Computed values

PBEsol ΔSCF on r2SCAN+rVV10 geometries gives a C atom (in C5H5; bonded to H and 2 C, and to In of the surface) of reacted MgCp2 (split into C5H5Mg (on O and Zn) and C5H5 (on In)) on bare a-InGaZnO4 (coverage 0.86 per nm²) (remark: its lab check passed, but had no case like this; one small patch, and a learned potential made the glass; other products may be lower) a core-level C 1s binding energy (from the vacuum level of the adsorbate-free surface, calibrated to one measured line) of 289.90 eV.